DFT results

Compound & Symmetry & Case & Method & Remark & Result \\
\hline
Pb$_2$SnSeTe$_2$(11-20) surface & P3m1, #156 & film 11.1 angstroms in thickness & HISS+SOC & - & electron affinity (EA) 4.09 eV \\
LaYGa$_2$O$_6$ & R32, #155 & - & PBEsol & - & relative permittivity ε$_r$ (electronic contribution, averaged over directions) 4.847; static refractive index n(0) averaged over directions 2.202; n$_e$ − n$_o$ -0.070 \\
Hf3Ti2S4Se6 & - & neutral Ti vacancy (next to 4 S and 2 Se) in a sheet, 30-atom cell, from the pure elements & rev-vdW-DF2 & doubtful: it includes the strain energy of another functional's geometry & defect formation energy 5.49 eV \\
NdIr$_2$Ge$_2$ & P4/nmm, #129 & - & r2SCAN & doubtful: the cell isn't fully relaxed & N(E) within ~0.2 eV of E$_F$ 1.150 states/eV per atom; spin polarisation of the electronic states near the Fermi level 55.04 %; maximum spin magnetic moment on a single atom 3.323 μ_B \\
WMo$_7$N$_4$ & Pmm2, #25 & neutral molybdenum monovacancy ($\mathrm{V_{Mo}}$) (site 4 of 7), 24-atom simulation cell, with respect to the elemental phases & SevenNet-l3i5 (machine-learned potential) & - & defect formation energy 1.06 eV \\
TaNi$_2$P$_2$(11-20) surface & P-3m1, #164 & film 14.6 angstroms in thickness & PET-OMat-S (machine-learned potential) & - & E$_{surf}$ 1.27 J/m2 \\
MgZnO$_2$ & Pmc2$_1$, #26 & neutral magnesium monovacancy ($\mathrm{V_{Mg}}$), calculated in a cell of 32 atoms & r2SCAN & - & total spin moment per cell 2 μ_B; maximum spin magnetic moment on a single atom 0.344 μ_B \\
GeSe$_2$ & C2/m, #12 & selenium-site bismuth ($\mathrm{Bi_{Se}}$), substitution level 1/24 & r²SCAN+D3(BJ) & - & a 11.30 Å; lattice parameter b 6.137 Å; cell parameter along the c axis 5.703 Å; average nearest-neighbor distance at the 2-coordinate dopant site 2.779 Å; ΔV/V (per-atom volumes) -0.619 % \\
C40 NbGe$_2$(0001) surface & - & film 6.8 angstroms in thickness & HSE06 & - & electron work function 4.33 eV \\
CdHgZnSe$_3$ & Cm, #8 & - & PET-OMat-S (machine-learned potential) & without LO-TO splitting & highest-frequency Γ mode without LO–TO splitting 196 cm^-1 \\
Ti2Mo3 & R-3m & (11-20) surface, 13.2 Å film & EAM (force field) & - & E$_{surf}$ 1.81 J/m2 \\
Pt$_4$CuSn(100) surface & C2/m, #12 & film 4.4 angstroms in thickness & HSE03+SOC & doubtful & N(E) within ~0.2 eV of E$_F$ 0.755 states/eV per atom \\
Cs$_2$Li$_2$ThSe$_4$ & C2/m, #12 & neutral selenium monovacancy ($\mathrm{V_{Se}}$) (3-fold site), 27-atom simulation cell, with respect to the elemental phases & r2SCAN & - & defect formation energy 5.07 eV \\
Ni$_4$AuS$_8$ & F-43m, #216 & neutral gold-on-nickel antisite defect ($\mathrm{Au_{Ni}}$), calculated in a cell of 26 atoms & r²SCAN+rVV10 & - & N(E) within ~0.4 eV of E$_F$ 0.525 states/eV per atom \\
YHo$_2$Cs$_3$Se$_6$ & C2/m, #12 & - & r2SCAN & not the ground state & hole effective mass (harmonic mean over directions) 0.477 mₑ; maximum spin magnetic moment on a single atom 3.884 μ_B \\
L12 Pt3Sn & Pm-3m & Cu substituting for Sn, 12.5% Cu & SCAN+rVV10 & - & N(E) within ~0.4 eV of E$_F$ 0.464 states/eV per atom \\